Simulation summary

Formula; Symmetry; Functional; SOC-included electronic gap at the HSE06 level [eV]; E_inv (HSE06, negative for inverted bands) [eV]; HSE06 topological band gap [eV]
rhombohedral stannous telluride; R-3m; HSE06 with spin-orbit coupling; 0.00; -0.07; 0.00